HSE06 ΔSCF on r²SCAN+rVV10 geometries gives a Ta atom (in Cl4Ta; bonded to 4 Cl, and to 2 O of the surface) of the adsorbed product of the step O-H* + TaCl5 → O-TaCl4* + HCl on OH-terminated amorphous HfO2 (6.7 OH nm⁻²) (coverage 0.84 per nm²) (remark: not checked against measurements; one small patch, and a learned potential made the glass; the product may have lower forms; less sure for a transition metal in a compound) a core-level Ta 4f7/2 binding-energy shift (relative to Ta bonded to 5 Cl in gaseous TaCl5) of -2.60 eV.
rev-vdW-DF2 gives the band of the torsion of OH bonded to Hf (one mode per cell) at the reacting site before the step Hf-O-H* + InMe3 → Hf-O-InMe2* + CH4 (earlier: HfCl4 binds at O-H and loses Cl as HCl, then H2O replaces the grafted group's Cl with OH, releasing HCl (three times)) on low-cristobalite SiO2(101) (single-silanol coverage: 4.9 nm⁻²) (1.6 nm² cell) (remark: such values missed their lab check in r2SCAN+rVV10; less sure, as it couples to atoms that were held) a harmonic wavenumber of 419 cm-1.